Calculated properties

r²SCAN gives Ti2TaW6 (#12) a mean atoms-in-molecules (AIM) basin volume for Ti of 9.8 Å³, a mean atoms-in-molecules (AIM) basin volume for Ta of 15.7 Å³ and a mean atoms-in-molecules (AIM) basin volume for W of 18.2 Å³. r²SCAN predicts that Sc4Pd2Pt (#166) has a mean atoms-in-molecules (AIM) basin volume for Sc of 12.0 Å³, a mean atoms-in-molecules (AIM) basin volume for Pd of 31.4 Å³ and a mean atoms-in-molecules (AIM) basin volume for Pt of 26.8 Å³. r²SCAN gives Sr2MgZn2Sn2(PO4)4 (#1) a mean atoms-in-molecules (AIM) basin volume for Sr of 18.4 Å³, a mean atoms-in-molecules (AIM) basin volume for Mg of 5.4 Å³, a mean atoms-in-molecules (AIM) basin volume for Zn of 14.7 Å³, a mean atoms-in-molecules (AIM) basin volume for Sn of 24.8 Å³, a mean atoms-in-molecules (AIM) basin volume for P of 2.8 Å³ and a mean atoms-in-molecules (AIM) basin volume for O of 16.7 Å³. r²SCAN gives VMoRh6 (#187) a mean atoms-in-molecules (AIM) basin volume for V of 9.2 Å³, a mean atoms-in-molecules (AIM) basin volume for Mo of 12.3 Å³ and a mean atoms-in-molecules (AIM) basin volume for Rh of 14.7 Å³. r²SCAN gives Pd5Si (#63) a mean atoms-in-molecules (AIM) basin volume for Pd of 15.6 Å³ and a mean atoms-in-molecules (AIM) basin volume for Si of 9.7 Å³. r²SCAN predicts that Mo2N (#59) has a mean atoms-in-molecules (AIM) basin volume for Mo of 13.5 Å³ and a mean atoms-in-molecules (AIM) basin volume for N of 9.0 Å³. r²SCAN predicts that Pb4IF7 (#63) has a mean atoms-in-molecules (AIM) basin volume for Pb of 21.6 Å³, a mean atoms-in-molecules (AIM) basin volume for I of 45.8 Å³ and a mean atoms-in-molecules (AIM) basin volume for F of 13.7 Å³. r2SCAN+rVV10 predicts that C8H9CuN5O3S (P-1) has a mean atoms-in-molecules (AIM) basin volume for Cu of 11.0 Å³, a mean atoms-in-molecules (AIM) basin volume for C of 9.3 Å³, a mean atoms-in-molecules (AIM) basin volume for O of 15.6 Å³, a mean atoms-in-molecules (AIM) basin volume for N of 11.5 Å³, a mean atoms-in-molecules (AIM) basin volume for H of 5.9 Å³ and a mean atoms-in-molecules (AIM) basin volume for S of 25.0 Å³.